Computed values

GaScAl$_2$O$_6$ (R3) was studied in PBE0 (remark: doubtful: it includes the strain energy of another functional's geometry), where its mixing energy relative to GaAl$_3$O$_6$ and GaSc$_3$O$_6$ in the R3 structure equals 37.59 meV/atom.